We ran r²SCAN-D4/SMD//B3LYP-D4 on the aqueous oxidation of the Si-H bond of SiH-H on an edge of a ten-atom cage cut from silicon and capped with H, as on a (100) face (a cluster model of silicon) by peracetic acid with HF (3 further explicit waters, etchant at 1 mol/L, its parts already together, one-step oxidation) (remark: this method missed its lab check) and found that its G(reactant complex) − G(separated reactants) at 25 °C is 25.5 kJ mol⁻¹, its GTS − ΣG(isolated reactants) (25 °C, Si-O and H-O formed, Si-H and O-O cleaved, 4 H transferred) is 81.1 kJ mol⁻¹ and its ΔG of the product complex vs. separated reactants (25 °C) is -388.5 kJ mol⁻¹.